We ran HSE06 + spin-orbit coupling on p-type conduction in Lu<sub>2</sub>MoO<sub>6</sub> (C2/c, no. 15) and found that its largest ratio of power factor to scattering time at 300 K is 9.5 ×10¹⁰ W/(m K² s), its largest ratio of power factor to scattering time at 600 K is 13 ×10¹⁰ W/(m K² s) and its largest ratio of power factor to scattering time at 900 K is 15 ×10¹⁰ W/(m K² s).
We ran HSE06 + spin-orbit coupling on p-type conduction in Sr<sub>2</sub>AgBi (Fm-3m, no. 225) and found that its largest ratio of power factor to scattering time at 300 K is 19 ×10¹⁰ W/(m K² s), its largest ratio of power factor to scattering time at 600 K is 56 ×10¹⁰ W/(m K² s) and its largest ratio of power factor to scattering time at 900 K is 93 ×10¹⁰ W/(m K² s).
When electrons in the conduction band of BaSF (C2/m, no. 12) is calculated with HSE06 + spin-orbit coupling, the largest ratio of power factor to scattering time at 300 K is 13 ×10¹⁰ W/(m K² s), the largest ratio of power factor to scattering time at 600 K is 23 ×10¹⁰ W/(m K² s) and the largest ratio of power factor to scattering time at 900 K is 24 ×10¹⁰ W/(m K² s).
We ran r2SCAN + spin-orbit coupling on electrons in the conduction band of In<sub>2</sub>Te<sub>5</sub> (C2/m, no. 12) (remark: The undoped crystal's own electrons and holes change the coefficient by 10 μV/K or more up to 10¹⁸ per cm³ at 900 K, and the second set's often at heavier doping and lower temperature too. Those values hang on the gap, and on giving electrons and holes the same relaxation time. r2SCAN usually makes a gap too narrow. HSE06 gives these bands a gap of 1.07 eV) and found that its maximum power factor per unit relaxation time (PF/τ) for Seebeck magnitudes ≥ 100 μV/K at 300 K is 5.0 ×10¹⁰ W/(m K² s) and its maximum power factor per unit relaxation time (PF/τ) for Seebeck magnitudes ≥ 100 μV/K at 600 K is 16 ×10¹⁰ W/(m K² s).